DFT results

- rock salt ScP in Fm3̄m, #225: r2SCAN electrical resistivity at 300 K 15.9 uOhm cm
- Ta₄CN in C2/m, #12: r2SCAN electrical resistivity at 300 K 16.6 uOhm cm
- ZrScN₂ in P4/mmm, #123: r2SCAN electrical resistivity at 300 K 10.7 uOhm cm